Computed values

Crystal & Space group & Case & Functional & Remark & Result & measured \\
\hline
In3Al2GaP3As3 & Cm, No. 8 & -1% uniaxial strain along [001] & GGA-PBEsol & - & a 7.071 Å; lattice constant b 12.30 Å; unit cell dimension c 6.994 Å; theoretical density 4.537 g/cm³; average nearest-neighbor distance 2.423 Å; shortest In–neighbor distance in the first coordination shell 2.519 Å & - \\
CsCdF2I & Pmmm, No. 47 & -1% biaxial strain in the (001) plane & PBE+D3(BJ) & - & hole effective mass mh* harmonically averaged over directions 0.664 m0; strain energy Es 0.891 meV per atom; mean in-plane normal stress in the tension-positive convention -0.644 GPa & - \\
BaPbZr2O6 & Cm, No. 8 & - & GGA-PBEsol & - & cell volume per atom 15 A^3/atom & - \\
Ag2FeAs2O7 & Imma, No. 74 & - & r²SCAN & - & net magnetization 0.0 μ_B/atom & - \\
In3GaSe3S & P3m1 & at 4 GPa & GW (G0W0 from PBE) & - & calculated lowest direct bandgap 1.423 eV & - \\
Pb2SeTe & Pm, No. 6 & +3% biaxial strain in the (010) plane & PET-MAD-S 1.6 (machine-learned potential) & - & cell volume per atom 34 A^3/atom & - \\
TlAgNiF4 & I4mm, No. 107 & on the lattice of TlNaNiF4 & GGA-PBEsol & - & net magnetization 0.3 μ_B/atom & - \\
Al4NAs3 & Amm2 & - & GGA-PBE & - & N(E) within ~0.2 eV of EF 0.112 states/eV per atom & - \\
V2TaWC4 & C2/m & - & PET-OMat-S (machine-learned potential) & - & lowest optical phonon frequency at Γ (imaginary shown as negative) -98.69 cm^-1 & - \\
RbFeF4 & P4/mmm & - & r²SCAN & doubtful: it includes the strain energy of another functional's geometry & E_f -2.8 eV atom⁻¹ & - \\
Na3V6N11 & P4bm, No. 100 & at 12 GPa & GGA-PBEsol & - & dilatation ΔV/V -19.45 % & - \\
elpasolite (K2NaAlF6) & - & - & mBJ & - & CBM effective mass 0.62 m0 & - \\
InGaS2 & P-6m2, No. 187 & at 1.5 GPa & PBEsol+D3 & - & calculated energy band gap 1.1 eV & - \\
Sc2Se2Te & - & free-standing 2D crystal & LDA & - & CBM effective mass 0.66 m0 & - \\
HfTiO4 & Cmmm & - & SevenNet-l3i5 (machine-learned potential) & - & energy relative to the Pc phase 29.71 meV per atom & - \\
MnPtSb & F-43m, No. 216 & - & GGA-PBEsol & - & E_f -0.3 eV atom⁻¹ & - \\
Ca4Cr6O13 & I-43m, No. 217 & - & PBE+U & - & net magnetization 0.8 μ_B/atom & - \\
CrTiCN & P4/mmm, No. 123 & - & MACE-MPA-0 (machine-learned potential) & - & E_f -0.9 eV atom⁻¹ & - \\
Ge2Y2Te5 & P-3m1, No. 164 & -1% uniaxial strain along [1-100] & GLLB-SC & - & hole effective mass mh* harmonically averaged over directions 0.668 m0 & - \\
InGa5Sb2As4 & Pm, No. 6 & - & PET-OMAD-S (machine-learned potential) & - & shear modulus (VRH average) 29.53 GPa; E_Hill 75.01 GPa; isotropic Poisson ratio (VRH) 0.270; Vickers hardness (empirical model) 4.459 GPa; speed of sound (longitudinal, polycrystalline) 4.140 km s⁻¹; polycrystalline transverse sound velocity 2.324 km s⁻¹ & - \\
Ta3W3N4 & P4mm, No. 99 & +0.75% uniaxial strain along [001] & GGA-PBEsol & - & cell volume per atom 12 A^3/atom & - \\
Ca2BrI3 & P3m1, No. 156 & on the lattice of Pb2BrI3 & r2SCAN+D3(BJ) & - & calculated energy band gap 4.2 eV & - \\
CsAuCuCl3 & Ama2, No. 40 & -0.8% uniaxial strain along [100] & GGA-PBE & - & cell volume per atom 32 A^3/atom & - \\
rock-salt InN & Fm-3m, No. 225 & on the lattice of ScN & LDA & - & calculated energy band gap 1.0 eV & unstrained InN (P63mc): band gap = 0.7 eV (300 K, direct) \\